Calculations on the (001) surface of AuSb2 [Pa-3] (13.3 Å film) with DFT-r2SCAN yield a work function Φ of 4.51 eV. Calculations on Nb2WMo2 [R-3m] with DFT-PBEsol yield a mean atomic volume of 16.2 Å^3/atom. Calculations on tetragonal SrHfO3 [I4/mcm] with rSCAN yield an electron band mass of 0.62 m₀. Calculations on scandium indium oxide (ScIn3O6) [R3] with DFT-HSE06 yield a calculated energy band gap of 3.70 eV. With DFT-PBEsol, we obtain for a Cu-on-Mg substitution (site 1 of 2) in Mg2SnSiN4 [I-4] (1 in 8) (remark: doubtful: the moment doesn't fit the electron count, so bands are partly filled on this k-mesh) a cell spin magnetic moment of 0.875 μ_B and a largest atomic spin magnetic moment of 0.382 μ_B. With PBE+D3(BJ), we obtain for the (10-10) surface of zinc telluride (ZnTe) [P6_422] (13.5 Å film) (remark: doubtful: it includes the strain energy of another functional's geometry) a surface energy per unit area of 0.52 J/m2. In experiments on ZnTe (F-43m), the surface energy is 0.56 J/m² ((110) face, fracture energy, fracture experiments). Calculations on As substituting for Se in GeSb2Se2Te2 [R-3m] (1 in 8) with DFT-PBEsol yield an average DOS within approximately ±0.4 eV of the Fermi level of 0.329 states/eV per atom. With SevenNet-0 (machine-learned potential), we obtain for chalcopyrite AgInS2 [I-42d] an E_form of -0.44 eV/atom. Calculations on cadmium hafnium tin oxide (Cd4HfSnO8) [P2/m] with DFT-PBE yield a mean atomic volume of 13.4 Å^3/atom. With DFT-PBE, we obtain for a Si-on-Ga substitution (next to 1 As and 3 P) in InGa2PAs2 [P3m1] (1 in 8) (remark: doubtful) a cell spin magnetic moment of 0.328 μ_B and a largest atomic spin magnetic moment of 0.036 μ_B. With PBE+D3(BJ), we obtain for a Ge-on-Al substitution in aluminum nitride (AlN) (under -0.5% of biaxial strain in the (0001) plane, 1 in 18) (remark: doubtful) a cell spin magnetic moment of 0.926 μ_B. With DFT-r2SCAN, we obtain for chalcopyrite AgInTe2 a calculated energy band gap of 0.42 eV. In experiments on it, the band gap is 1.0 eV. With PET-MAD-S 1.6 (machine-learned potential), we obtain for niobium tantalum carbide (Nb4TaC5) [Amm2] a VRH shear modulus G of 73.51 GPa, a Hill-averaged Young's modulus of 199.4 GPa and a Γ-point frequency of the computational cell's topmost phonon branch of 477.6 cm⁻¹. Calculations on a neutral Ti-on-Sn antisite (next to 6 S) in TiSnS3Se [P3m1] (36-atom cell) with optB88-vdW (remark: doubtful) yield a cell spin magnetic moment of 0.156 μ_B and a largest atomic spin magnetic moment of 0.093 μ_B. Calculations on the (11-20) surface of Mg4AlSb [R-3m] (4.7 Å film) with PBEsol+D3(BJ) yield an ionization potential (IP) of 3.76 eV. With DFT (LDA), we obtain for a Ge-on-Si substitution (next to 4 Si) in SiSn [P3m1] (1 in 12) an average DOS within approximately ±0.4 eV of the Fermi level of 0.160 states/eV per atom. Calculations on the (001) surface of BC8 C (8.9 Å film, hydrogen-capped) with DFT-PBEsol yield a film thickness t between the outermost non-hydrogen atom centers of 7.415 Å and a d_min (non-H atoms only) of 1.451 Å. Calculations on a neutral Hf monovacancy in hafnium zirconium oxide (HfZrO4) [P2_1/m] (24-atom cell) with DFT-PBEsol (remark: doubtful) yield a largest atomic spin magnetic moment of 0.897 μ_B. With SevenNet-l3i5 (machine-learned potential), we obtain for Al8P4SbAs3 [R3m] a mean atomic volume of 22.8 Å^3/atom. Calculations on As substituting for S in zinc-blende BeS [F-43m] (6.25% As) with DFT-PBEsol (remark: doubtful) yield a cell spin magnetic moment of 0.084 μ_B and a largest atomic spin magnetic moment of 0.018 μ_B. With PET-OMat-S (machine-learned potential), we obtain for AuIn4 intermetallic [C2/m] an E_form of -0.09 eV/atom. Calculations on hafnium molybdenum nitride (HfMoN2) [P-6m2] with revTPSS yield an average DOS within approximately ±0.4 eV of the Fermi level of 0.286 states/eV per atom. Calculations on a film with its surfaces parallel to the (0001) planes of Te (about 12 Å thick, with Se for the outermost Te) with DFT-PBEsol (remark: doubtful) yield a work function Φ of 5.84 eV. Calculations on a sheet of TaS2 [R-3m] (1 layer) with PBE+D3(BJ) yield an E_form of -1.03 eV/atom.